Computed values

formula	space group	case	method	remark	surface energy [J/m2]
filled skutterudite LaFe4As12	Im-3	(301) face	DFT-r2SCAN	-	1.19
monoclinic Ta6Mo	C2/m	(10-1) face	DFT-r2SCAN	-	2.80
ScAlO3	P63cm	(10-10) surface	DFT-r2SCAN	-	1.46
tetragonal MnAu2	I4/mmm	(211) face	DFT-r2SCAN	-	1.24
hexagonal LaAu2Zn3	P6/mmm	(10-11) face	DFT-r2SCAN	-	1.10
rhombohedral Hf3N	R-3c	(01-12) face	DFT-r2SCAN	-	2.21
tetragonal Y2MgGa2	P4/mbm	(211) face	DFT-PBEsol	-	1.27
monoclinic SrSb3	C2/m	(22-1) face	DFT-r2SCAN	perhaps lowered by a distortion	0.41
Ni3RhSi4	P21/m	(001) surface, no spin	DFT-r2SCAN	-	1.90
tetragonal AgCu2SbS4	I-4	(213) face	r2SCAN+rVV10	-	0.51
monoclinic NbSe5	C2/m	(01-1) face	r2SCAN+rVV10	-	0.19
triclinic Ag5Au4Sn	P-1	(122) face	DFT-r2SCAN	-	0.81
double perovskite LiSr2ReO6	I4/m	(101) face	r2SCAN+rVV10	-	0.90
antifluorite Na2Te	-	(111) face	DFT-r2SCAN	-	0.22
trigonal ZrTeSe	P3m1	(0001) face	r2SCAN+rVV10	-	0.17
orthorhombic Sc3GeTe2	Fddd	(103) face	DFT-r2SCAN	-	0.57